DFT results

| Crystal | Case | Method | Remark | Isotropic ²⁷Al hyperfine coupling a [MHz] | Axial ²⁷Al hyperfine coupling b (A∥ = a + 2b) [MHz] |
|---|---|---|---|---|---|
| aluminium nitride | defect pair of aluminum-site gallium and aluminum-site zirconium, charge 0, spin 1/2, about Cs symmetry, nucleus: Al with 4 N at 1.87 to 1.92 Å, 3.0 Å from the atom with the most spin | DD-PBE0 on HSE06 geometries | the isotropic part lacks core polarization | 26.1 | 0.41 |